Computed values

Q: What does DFT-HSE06 give for a Si dangling bond (backed by three C) with N in place of the Si near the interface of SiO2 on the polar faces of 4H-SiC (model 3) (distance from interface 1 0.7 Å, within 4H-SiC, (0001) Si-face in contact with SiO₂) (remark: one site in one model; this method missed its lab check)?
A: The (+1/0) charge transition level above the VBM of 4H-SiC is 0.80 eV.